Formula  Symmetry  Case  Theory  Configuration coordinate displacement ΔQ for the +1/0 transition [amu^½ Å]  Maximum ionic displacement between the +1 and 0 charge states [Å]
monoclinic HfO2  P21/c, no. 14  interstitial Co atom, μ_tot(q = +1) = 2 μB, μ_tot(q = 0) = 1 μB, q = 0 in a metastable atomic configuration  HISS  4.20  0.39